DFT results

hydroxylated monoclinic ZrO2(-111), with 4.5 bridging OH per nm², reaction [C4H8O]H* + Ru(EtCp)2 → [C4H8O]Ru(EtCp)* + EtCpH (Ru(EtCp)2 = bis(ethylcyclopentadienyl)ruthenium) at a full inhibitor layer of butanal (bound by butanal + H* → C4H9O*; 3.0 per nm²), less one molecule per cell,, 1.33 nm² cell
functional: rev-vdW-DF2//r²SCAN+rVV10
remark: not checked against measurements
energy of the adsorbed products relative to the separated reactants: 1.27 eV

HfN (space group Fm-3m), Ti diffusion by exchange with a vacancy, on Hf's site, paired with a vacancy of Hf
functional: PBEsol on r²SCAN geometries
remark: not checked against measurements
E_b(solute–vacancy), with E_b > 0 for attraction: 0.05 eV

pristine Ru(0001), MoCl5 adsorbed on a full inhibitor layer of pyridine (bound by pyridine → pyridine*; 2.5 per nm²), 1.57 nm² cell
functional: r²SCAN+rVV10
shortest Cl–Ru distance between the molecule and the surface (Cl in the molecule, Ru in the surface): 2.49 angstrom
z(Mo, precursor) − z(top heavy atom, undisturbed layer): 1.8 angstrom
net molecular charge in the adsorbed state (Bader partitioning): -1.26 e

amorphous In-Ga oxide (In:Ga = 2:1), In atom (bonded to 6 O at 2.09 to 2.34 Å), defect-free, quenched sample 1
functional: HSE06 on r²SCAN geometries
remark: such values missed their lab check, which had only other elements; a learned potential made the glass
¹¹⁵In nuclear quadrupole coupling constant (C_Q): -157 MHz